DFT results

Co4In3Li (P4/mmm) / PBEsol / elastic constant C13 104.8 GPa / elastic constant C33 220.7 GPa / elastic constant C44 72.85 GPa / largest spin moment on one atom 1.157 μB / Poisson's ratio (Hill average) 0.355 / longitudinal speed of sound in a polycrystal 4.503 km/s
Bi2Pb7 (P-31m) / PBEsol / volume 30.1 Å³ per atom
aluminum tetraoxycarbide (Cmc2_1), +2.25% shear deformation between [010] and [100] / GW (G0W0@r2SCAN) / onset of strong absorption (10 per μm) 6.886 eV / reflectance at 589 nm 6.778 % / refractive index at 589 nm 1.704 / extinction coefficient at 589 nm 0.000 / refractive index at 193 nm 2.059 / extinction coefficient at 193 nm 0.088 [lab value: unstrained Al4CO4 (orthorhombic): refractive index = 2.01 (at 589 nm, greatest principal value)]
Mn2Zn3Zr (P4/mmm) / SCAN / density of states within about 0.4 eV of the Fermi level 0.500 states/eV per atom / largest spin moment on one atom 3.930 μB
AlCuIrNi (Pmmm) / PET-OMat-S (machine-learned potential) / shear modulus (Hill average) 52.63 GPa / Young's modulus (Hill average) 144.8 GPa / Poisson's ratio (Hill average) 0.376 / longitudinal speed of sound in a polycrystal 4.854 km/s / transverse speed of sound in a polycrystal 2.167 km/s / elastic Debye temperature 312.4 K
PbS5Zn4 (I4/mmm) / MACE-MPA-0 (machine-learned potential) / energy of formation -0.40 eV per atom
Mg2Pu (Fd-3m) / PBEsol / bulk modulus 38 GPa
Mn4Hg2SeTe5 (Cm) / r2SCAN / largest spin moment on one atom 4.480 μB